First-principles data

LAK + Landauer transport run on Σ37 (743)[-111] symmetric tilt grain boundary in CsCl-type RuAl (remark: the same calculation in r2SCAN missed its lab check on pure metals' clean boundaries; may depend on the cell's size) finished: specific resistance = 0.815 fΩ m², mean electron reflection probability = 52.7 %, Landauer conductance per area = 0.6463 ×10¹⁵ S/m²
r2SCAN+rVV10 run on SrSnO3 crystallized in a perovskite lattice, P21/c film in (111) orientation, strained +2% along both in-plane directions, a ≤ b ≤ c in the pseudocubic basis (remark: not checked against measurements) finished: lattice constant a = 4.070 Å, lattice constant b = 4.070 Å, lattice constant c = 4.076 Å, volume per formula unit = 67.47 Å³, mean bond angle at the anions that join octahedra = 158.0 degrees, largest deviation of a cell angle from 90° = 1.4 degrees
r²SCAN run on alpha-platinum dibismuthide, structure optimized with r2SCAN, axes chosen so that c > b > a (remark: without dispersion, so weakly bound layers or chains may lie too far apart) finished: ballistic conductance per area (across the (001) plane) = 0.188 ×10¹⁵ S/m², ballistic conductance per area (across the (100) plane) = 0.177 ×10¹⁵ S/m², ballistic conductance per area (across the (010) plane) = 0.184 ×10¹⁵ S/m², ballistic conductance per area (across the (110) plane) = 0.175 ×10¹⁵ S/m², ballistic conductance per area (across the (101) plane) = 0.181 ×10¹⁵ S/m², ballistic conductance per area (across the (011) plane) = 0.190 ×10¹⁵ S/m²
a collision-limit estimate on ωB97M(2)//PBE0-D3(BJ) run on gas-phase reaction Ba(OH)2 → Ba(OH) + OH (remark: not checked against measurements) finished: log10 of an upper bound on the high-pressure rate constant in s⁻¹ (200 °C) = -31.3, log10 of an upper bound on the high-pressure rate constant in s⁻¹ (300 °C) = -23.0, log10 of an upper bound on the high-pressure rate constant in s⁻¹ (400 °C) = -17.1
HISS run on an O vacancy with added Cl near the interface of amorphous SiO2 on amorphous InGaZnO4, 1.6 Å into the amorphous SiO2 from interface 1 (remark: one site in one model; includes a wider rearrangement of the stack; not checked against measurements) finished: passivation reaction energy (negative if exothermic) exchanging atoms with Cl2 molecules (Fermi level at mid-gap of amorphous InGaZnO4) = -1.00 eV, passivation reaction energy (negative if exothermic) from HCl, releasing 1/2 H2 (Fermi level at mid-gap of amorphous InGaZnO4) = 0.02 eV
ωB97M(2)//PBE0-D3(BJ) run on the gas-phase reaction InMe3(PH3) → InMe3 + PH3 (remark: this method missed its lab check) finished: bond dissociation enthalpy at 298 K = 29.9 kJ/mol
ωB97M-V/SMD//B3LYP-D4 run on first transition state in the aqueous cleavage of the Si-O bond of SiF3-OSO2OH (a cluster model of SiO2 in sulfuric acid) by water, 3 further explicit waters, in pure water, associative path; at this point: Si-O forms finished: Si-O Wiberg bond order (bond to the leaving group) = 0.76, intrinsic atomic orbital charge on the central Si = 2.13 e, intrinsic atomic orbital charge on the leaving O = -0.97 e
transition-state theory on r2SCAN+rVV10 (no better than guessing on published processes) run on bare W(110) versus amorphous Si3N4 with 4.3 NH2 and 4.3 NH per nm², initial uptake of bis(ethylbenzene)molybdenum after the inhibitor acetic acid (100 Pa; a full layer wherever it stays), precursor pressure of 10 Pa (remark: this method missed its lab check on sticking probabilities; first steps on ideal surfaces, not a film's selectivity; one patch of a glass that a learned potential made; the slab has a lower form; this approach missed its lab check on selectivity; uptake on Si3N4 is rough; uptake on W(110) is rough) finished: log10 of the uptake rate on W(110) over that on Si3N4 (150 °C) = 6.3, log10 of the uptake rate on W(110) over that on Si3N4 (250 °C) = 5.1, log10 of the uptake rate on W(110) over that on Si3N4 (350 °C) = 4.3
HSE run on N(Ga)2(Al) dangling-bond defect near the interfaces of Si3N4 with the polar faces of Al0.25Ga0.75N, 1.0 Å inside Al0.25Ga0.75N from interface 2, Si3N4/Al0.25Ga0.75N on the (000-1) N face (remark: one site in one model; a metastable level; the defect moves or rebonds away from this site; a nearby site is lower; a lower state of another sort isn't counted; this method failed its lab check on Si and SiC; includes rebonding) finished: vertical level above valence band of Al0.25Ga0.75N (charge 0 to -1) = 2.18 eV, vertical level above valence band of Al0.25Ga0.75N (charge -1 to 0) = 0.80 eV, mass-weighted displacement ΔQ between the charge states (0/-1) = 5.0 amu^½ Å
r²SCAN run on S substituting for Al at the metastable form of the coincidence interface of Al3Sc(111) with N-terminated wurtzite AlN(000-1), substituting for Al 2.9 Å from the interface plane, one solute atom per 1.16 nm², matched at 4:13 surface cells, rotated by 13.9°, AlN strained by 3.2% and 3.2% (remark: not checked against measurements; an idealized interface, with no sites tried inside the AlN; the clean interface may be only metastable; the solute relaxes over 1 Å off that site) finished: segregation energy from a substitutional site in bulk Al3Sc (negative if bound) = -1.90 eV
B3LYP-D4/C-PCM with no outer waters run on water-solvated anion CHO2⁻, singlet; ligand, in any protonation state: formate finished: zero-point energy = 53.9 kJ/mol
optB86b-vdW run on parallel bilayer of CdI2-type CaCl2 on InSe midway between AbbA BcA and AbbA CaB stacking, bottom-up stacking notation, uppercase anions, strained into a commensurate 1×1 cell (remark: not checked against measurements) finished: electrostatic potential step (vacuum above minus below) = 94.2 mV
LAK on r2SCAN geometries run on amorphous InGaZnO4 quenched at 3 K/ps, O atom (bonded to 2 In and 2 Zn; 2.86 Å from the defect) at an O vacancy (charge 0; the missing O was bonded to 3 In and 1 Zn; nearest metals Zn at 1.7 Å, In at 1.8 Å, In at 2.6 Å, In at 3.1 Å and In at 3.3 Å) (remark: such values missed their lab check; a learned potential made the glass) finished: quadrupole coupling C_Q of ¹⁷O = 2.48 MHz
harmonic transition-state theory on optB88-vdW//rev-vdW-DF2 run on reaction Ir(EtCp)* + H* → Ir* + EtCpH* on Ir(211), EtCpH: 1-ethylcyclopentadiene (remark: the same calculation in rev-vdW-DF2 missed its lab check on barriers; the saddle is only one stage's, and another may be higher; DFT didn't follow the whole path) finished: log10 of the forward rate constant in s⁻¹ (200 °C, per site at unit coverages) = -1.8, log10 of the forward rate constant in s⁻¹ (300 °C, per site at unit coverages) = 1.0, log10 of the forward rate constant in s⁻¹ (400 °C, per site at unit coverages) = 2.9, log10 of the backward rate constant in s⁻¹ (300 °C, per site at unit coverages) = 4.5
r2SCAN+rVV10//rev-vdW-DF2 run on *SiH2N(C(CH3)(NCH3))(CH3) → *Me-amd + *SiH2 on NiSi(111) (Ni/Si-term.), Me-amd: N,N'-dimethylacetamidinate (remark: not checked against measurements) finished: reaction energy (each species adsorbed separately) = -0.12 eV
ωB97M(2)//PBE0-D3(BJ) run on gas-phase reaction Ta(OEt)5 → Ta(OH)(OEt)4 + C2H4 (remark: not checked against measurements) finished: reaction enthalpy at 298 K = 67.0 kJ/mol
HSE06 on r2SCAN geometries run on a-InGaZnO (In:Ga:Zn = 4:2:3), In atom (neighbours O at 2.06, 2.10, 2.11, 2.13 and 2.20 Å; nearest metal In at 3.13 Å; 5.08 Å from the defect) at an O vacancy (charge +1; the missing O was bonded to 1 In, 1 Ga and 1 Zn; nearest metals Ga at 1.9 Å, Zn at 2.3 Å, In at 2.6 Å, Zn at 3.0 Å and In at 3.5 Å) (remark: not checked against measurements; a learned potential made the glass; it may ionize in a larger cell; this method's Ga and In couplings were 30 to 70% too small in two measured radicals; the isotropic part lacks core polarization; this form is never the stable one in HSE06) finished: isotropic ¹¹⁵In hyperfine coupling = 56.4 MHz, principal ¹¹⁵In hyperfine value (smallest in size) = 54.5 MHz, principal ¹¹⁵In hyperfine value (middle in size) = 54.7 MHz, principal ¹¹⁵In hyperfine value (largest in size) = 60.2 MHz
RPBE//rev-vdW-DF2 run on Mo(OH)Cl4(a) + H(a) → MoCl4(a) + H2O(a) reaction on the Si-terminated (10-11) slab of hexagonal MoSi2 (remark: the surface itself rearranges; the saddle is only one stage's, and another may be higher; DFT didn't follow the whole path) finished: activation barrier from the separately adsorbed reactants = 1.95 eV
harmonic transition-state theory on rev-vdW-DF2 run on hfac* → CF2C(O)CHC(CF3)O* + F* on the Ru(0001) surface, hfac: hexafluoroacetylacetonate (remark: this method missed its lab check on barriers) finished: log10 of the forward rate constant in s⁻¹ (200 °C) = 6.2, log10 of the forward rate constant in s⁻¹ (300 °C) = 7.4, log10 of the forward rate constant in s⁻¹ (400 °C) = 8.3, log10 of the backward rate constant in s⁻¹ (300 °C, per site at unit coverages) = 2.2
r2SCAN-D4/SMD//B3LYP-D4 run on Si–O bond cleavage in SiF3-OSi(NH2)3 (silicon oxynitride cluster model) by H2O in aqueous solution, associative pathway in pure water, 3 extra explicit H2O (remark: this method missed its lab check; a lower path may exist) finished: Gibbs energy barrier at 25 °C (largest rise from the reactants or any minimum reached first) = 53.2 kJ/mol, log10 of the Eyring rate per bond in s⁻¹ (25 °C, in pure water) = 3.5
HSE06-D3//r2SCAN+rVV10 run on CoCp2 adsorbed on β-Si3N4(0001) with 6.0 F and 6.0 NH per nm², coverage 0.67 per nm², intact (remark: not checked against measurements) finished: adsorption energy (negative if bound) = -0.55 eV
r2SCAN+rVV10 run on a free-standing (001) film of 6 cation layers cut from brookite (Pbca) TiO2, indexed on a 9.2 × 5.4 × 5.1 Å cell, with 2 NH3 taken up on each face per 50 Å² cell (remark: not checked against measurements) finished: mean cation Bader charge in cation layer 1 (counted from the surface, mean of both faces) = 2.29 e, mean cation Bader charge in cation layer 2 (counted from the surface, mean of both faces) = 2.34 e, mean cation Bader charge in cation layer 3 (counted from the surface, mean of both faces) = 2.35 e
LDA on r2SCAN+rVV10 geometries run on a free-standing (101) film of 5 cation layers cut from tetragonal (P42/nmc) Hf0.5Zr0.5O2, indexed on a 3.6 × 3.6 × 5.2 Å cell, Hf and Zr in alternate planes, with 1 × (3 O replaced by 2 N) on each face per 45 Å² cell (remark: not checked against measurements; it may have no barrier to the lower form; only metastable) finished: surface energy (mean of both faces, relative to the crystal and free NH3 and H2O at 0 K) = 3.3 J/m², energy relative to the bulk monoclinic (P21/c) phase and free NH3 and H2O at 0 K = 1013.2 meV per cation, energy change from the bare film (per 3 O replaced by 2 N, taking up NH3 and giving off H2O, negative if favorable) = 5.222 eV, magnitude of the difference between its faces' vacuum levels = 0.31 eV
HSE run on 4H-SiC (space group P63mc), Cl on C's site, 4H polytype, charge +2, spin 1/2, on the hexagonal site of C, about Cs symmetry, nucleus: C with 4 Si at 1.83 to 1.91 Å, 1.83 Å from the atom with the most spin finished: isotropic ¹³C hyperfine coupling a = 26.7 MHz, axial ¹³C hyperfine coupling b (A∥ = a + 2b) = 1.67 MHz, net spin on the atom (in its Voronoi cell) = 0.029 electrons, net s spin on the atom (in its PAW sphere) = 0.003 electrons, net p spin on the atom (in its PAW sphere) = 0.002 electrons